Calculated properties

## ZrFe2GeC (Cmcm)
r2SCAN results
average QTAIM atomic volume of Zr: 13.2 Å³
average QTAIM atomic volume of Fe: 11.6 Å³
average QTAIM atomic volume of Ge: 16.8 Å³
average QTAIM atomic volume of C: 12.6 Å³

## Er2Se4Yb (#62)
r2SCAN+rVV10 results
average QTAIM atomic volume of Er: 15.5 Å³
average QTAIM atomic volume of Yb: 16.7 Å³
average QTAIM atomic volume of Se: 32.5 Å³

## ordered RhSb0.5As0.5 (#31)
r2SCAN results
average QTAIM atomic volume of Rh: 16.5 Å³
average QTAIM atomic volume of Sb: 18.9 Å³
average QTAIM atomic volume of As: 16.5 Å³

## FeO12P3PbZr (#161)
r2SCAN+U results
average QTAIM atomic volume of Pb: 25.8 Å³
average QTAIM atomic volume of Fe: 7.7 Å³
average QTAIM atomic volume of Zr: 9.9 Å³
average QTAIM atomic volume of P: 2.8 Å³
average QTAIM atomic volume of O: 16.5 Å³

## AlAu2Sc (#194)
r2SCAN results
average QTAIM atomic volume of Sc: 11.1 Å³
average QTAIM atomic volume of Au: 26.5 Å³
average QTAIM atomic volume of Al: 9.0 Å³

## PdPt2Zn (Cmmm)
r2SCAN results
average QTAIM atomic volume of Pd: 13.9 Å³
average QTAIM atomic volume of Pt: 17.2 Å³
average QTAIM atomic volume of Zn: 10.3 Å³

## Ag4Ca3Ge4 (#71)
r2SCAN results
average QTAIM atomic volume of Ca: 14.2 Å³
average QTAIM atomic volume of Ag: 21.9 Å³
average QTAIM atomic volume of Ge: 25.1 Å³

## Al2Pd2Sr3 (#57)
r2SCAN results
average QTAIM atomic volume of Sr: 21.5 Å³
average QTAIM atomic volume of Pd: 33.9 Å³
average QTAIM atomic volume of Al: 26.7 Å³